According to LAK, W2SiGe3 (Amm2) (remark: doubtful: it includes the strain energy of another functional's geometry) has an energy of mixing from WSi2 and WGe2 in the Cmcm structure of 27.21 meV/atom.